Li2Cl3 (R-3c, #167) / DFT (LDA) / DOS within ~0.2 eV of EF: 0.685 states/eV per atom
Na2SnPbI6 (P4/mmm, #123) / rSCAN / calculated minimum direct band gap: 0.696 eV
WMoTe4, sheet, under an in-plane biaxial strain of +2% / DFT-r2SCAN / E_vac − E_VBM: 5.0 eV
Ti2Ni2AlSb (R3m), -0.8% biaxial strain in the (0001) plane / DFT-PBEsol / atomic volume: 16 Å3/atom
Re2RuPtSi2 (Pmn21) / DFT-PBEsol / unit-cell edge length a: 3.943 angstrom / b-axis lattice constant: 5.850 angstrom / c: 7.092 angstrom / crystallographic density Dx: 14.71 g/cc / average nearest-neighbor distance: 2.356 angstrom / shortest Re–neighbor distance in the first coordination shell: 2.414 angstrom
Zr2NTe (Pmm2, #25) / LAK / DOS within ~0.2 eV of EF: 0.526 states/eV per atom
TiGeO4 (Pmmm, #47) / DFT-HSE06 / calculated VBM–CBM gap: 3.0 eV
PtPdAuCd (P2/m, #10), under biaxial strain of -1.5% in the (001) plane / PET-OMat-S (machine-learned potential) / strain-induced change in total energy: 5.665 meV per atom / mean in-plane stress (negative in compression): -3.667 GPa
BiSbSTe2 (R3m, #160) / PBE+D3(BJ) / unit-cell edge length a: 4.193 angstrom / c: 29.16 angstrom / crystallographic density Dx: 6.933 g/cc / average nearest-neighbor distance: 2.964 angstrom
SnZn3S4 (P4/mmm, #123) / LAK / calculated VBM–CBM gap: 0.0 eV
FeSi-type RuGe, +1.5% biaxial (001) strain at constant perpendicular cell length / MACE-MPA-0+D3(BJ) (machine-learned potential) (remark: without LO-TO splitting) / maximum zone-center phonon frequency (no LO-TO splitting): 281 cm^-1
Gd2SeTe (R-3m, #166) / DFT-PBEsol / heat of formation: -1.7 eV/atom